First-principles data

- HfCrRuAl (F-43m): DFT-r2SCAN bulk modulus 169 GPa
- Ca₂RhPd₃Ge₄ (#115): DFT-PBEsol bulk modulus 111 GPa
- Hf10Zn4AlGa (Cmmm): PET-MAD-S 1.6 (machine-learned potential) bulk modulus 107 GPa
- Na₃AgAu₂C₆ (#12): PET-OMat-S (machine-learned potential) bulk modulus 46 GPa
- VCu2 (I4/mmm): DFT-PBEsol bulk modulus 181 GPa
- chalcopyrite AgInSe₂: DFT (LDA) bulk modulus 64 GPa [measured: bulk modulus = 42 GPa (chalcopyrite)]
- La₅As₄S (#139): PET-OMat-S (machine-learned potential) bulk modulus 67 GPa
- FeW₃ (#225): DFT-PBEsol bulk modulus 290 GPa
- Y6SbTe3S2 (C2/m): DFT-PBEsol bulk modulus 74 GPa
- Co4Pd (P-3m1): DFT-PBEsol bulk modulus 231 GPa
- MnRu5 (P2/m): PET-OMat-S (machine-learned potential) bulk modulus 204 GPa
- Hf₃NbRh₁₂ (#229): PET-OMAD-S (machine-learned potential) bulk modulus 229 GPa
- CdHgZn₃Se₅ (#44): SevenNet-l3i5 (machine-learned potential) bulk modulus 50 GPa
- Cd₂HgSSe₂ (#36): PET-MAD-S 1.6 (machine-learned potential) bulk modulus 51 GPa
- Tl₅F₃Br₂ (#12): PET-MAD-S 1.6 (machine-learned potential) bulk modulus 10 GPa
- W2Pt4Ni3 (C2/m): DFT-PBEsol bulk modulus 294 GPa
- Ba2SrBi2 (P-3m1): MACE-MPA-0 (machine-learned potential) bulk modulus 18 GPa
- Ca₃Zn₂Cd₂ (#71): DFT-PBEsol bulk modulus 37 GPa
- SrCaCu2O4 (I4/mmm): N12 bulk modulus 124 GPa
- BiGaO₃ (#26): DFT-PBEsol bulk modulus 101 GPa
- Au3TaSeS3 (R3m): DFT-r2SCAN bulk modulus 36 GPa
- Cd₂SnPbP₃Sb (#1): PET-MAD-S 1.6 (machine-learned potential) bulk modulus 53 GPa
- Li₂Mg₂BiAs (#115): DFT-r2SCAN bulk modulus 42 GPa
- Ca₅ZnO₆ (#12): SevenNet-0 (machine-learned potential) bulk modulus 106 GPa
- Cd₂SnPbPAs₃ (#1): DFT-r2SCAN bulk modulus 54 GPa
- NbIrPb (F-43m): DFT (LDA) bulk modulus 183 GPa
- ScTi₅Zn₇ (#160): MACE-MPA-0 (machine-learned potential) bulk modulus 91 GPa
- Y₃Sc₃C₂ (#5): DFT-PBEsol (remark: doubtful: it relaxed to a cell whose proportions differ from the given one's by over 8%) bulk modulus 64 GPa
- Zr₃Mn₂Au (#123): SevenNet-l3i5 (machine-learned potential) bulk modulus 130 GPa
- CdHgZn₂Te₂Se₂ (#6): DFT-PBEsol bulk modulus 50 GPa
- YAlSi2 (P-3m1): MACE-MPA-0 (machine-learned potential) bulk modulus 85 GPa
- NbV₇W₆ (#6): PET-MAD-S 1.6 (machine-learned potential) bulk modulus 190 GPa